First-principles data

When monoclinic LiSr2InB4O10 (space group No. 14) is calculated with r2SCAN, the bulk modulus is 92 GPa. We ran r2SCAN on Sc2Rh4O9 (space group P-3c1) and found that its bulk modulus is 226 GPa. When tetragonal BiIn2S4 (space group No. 126) is calculated with r2SCAN+rVV10, the bulk modulus is 23 GPa. When HfAlAs (space group P4/nmm) is calculated with PBEsol, the bulk modulus is 89 GPa. When tetragonal Sc2SiS (space group No. 141) is calculated with r2SCAN, the bulk modulus is 89 GPa. When rhombohedral YGa(BO3)2 (space group No. 148) is calculated with r2SCAN, the bulk modulus is 177 GPa. When rhombohedral La3Y9Sc7Ga12SbO48 (space group No. 146) is calculated with r2SCAN, the bulk modulus is 157 GPa. When rhombohedral GaGe2AsTe6 (space group No. 146) is calculated with r2SCAN+rVV10, the bulk modulus is 29 GPa. When orthorhombic MnIrSn (space group No. 63) is calculated with r2SCAN, the bulk modulus is 144 GPa. We ran r2SCAN on tetragonal YCuPO (space group No. 129) and found that its bulk modulus is 98 GPa. When tetragonal CuZn4O5 (space group No. 82) is calculated with r2SCAN+U, the bulk modulus is 137 GPa. We ran r2SCAN+rVV10 on hexagonal Hf3Ti2BeSb3 (space group No. 193) (spin polarisation off) and found that its bulk modulus is 135 GPa. We ran r2SCAN+rVV10 on Y2BiSbTe2 (space group P4/nmm) and found that its bulk modulus is 65 GPa. We ran r2SCAN on tetragonal Ni2Cu5Be (space group No. 123) and found that its bulk modulus is 178 GPa. We ran PBEsol on Ta2CoNi4 (space group C2/m) and found that its bulk modulus is 245 GPa. When triclinic CuNb3O8 (space group No. 1) is calculated with PBEsol, the bulk modulus is 167 GPa. When rhombohedral Ge4Te3Se (space group No. 160) is calculated with r2SCAN+rVV10, the bulk modulus is 37 GPa. We ran r2SCAN+rVV10 on tetragonal Sr4As2O (space group No. 139) and found that its bulk modulus is 53 GPa. We ran r2SCAN+rVV10 on rhombohedral TlScSe2 (space group No. 166) and found that its bulk modulus is 51 GPa. We ran r2SCAN on rhombohedral VFe5AlSi3 (space group No. 160) and found that its bulk modulus is 264 GPa. When trigonal YScNbN3 (space group No. 156) is calculated with r2SCAN, the bulk modulus is 230 GPa. We ran r2SCAN on trigonal HfTa11C6 (space group No. 164) and found that its bulk modulus is 261 GPa. We ran PBEsol on hexagonal VReOs6 (space group No. 187) and found that its bulk modulus is 399 GPa. When tetragonal Be5Sb2SiTe4 (space group No. 115) is calculated with r2SCAN+rVV10, the bulk modulus is 62 GPa. When trigonal KHf2Ni2BiSb2 (space group No. 156) is calculated with r2SCAN, the bulk modulus is 58 GPa. We ran r2SCAN on CaAgI3 (space group R-3) and found that its bulk modulus is 11 GPa. We ran r2SCAN on monoclinic CsPtIrTe3 (space group No. 12) and found that its bulk modulus is 44 GPa. When rhombohedral Ga3VO7 (space group No. 160) is calculated with r2SCAN, the bulk modulus is 153 GPa. When orthorhombic CsInSb4 (space group No. 62) is calculated with r2SCAN+rVV10, the bulk modulus is 24 GPa. When tetragonal YZr4N4 (space group No. 87) is calculated with r2SCAN+rVV10, the bulk modulus is 203 GPa. We ran r2SCAN+rVV10 on rock-salt PbPo and found that its bulk modulus is 42 GPa. When monoclinic Sr2AgCu2V3O12 (space group No. 15) is calculated with r2SCAN+U, the bulk modulus is 97 GPa.